Computed values

crystal & space group & theory & remark & enthalpy of mixing ΔH_mix from the Amm2 end members MgGa2GeN4 and MgAl2GeN4 [meV/atom] \\
\hline
Mg2AlGa3Ge2N8 & Cm & HSE & doubtful: it includes the strain energy of another functional's geometry & 1.100 \\